Ag₃Pt [Pm-3m, cubic] | PET-MAD-S 1.6 (machine-learned potential) | mixing enthalpy (reference states: Pt and Ag, both in space group Fm-3m) -16.30 meV/atom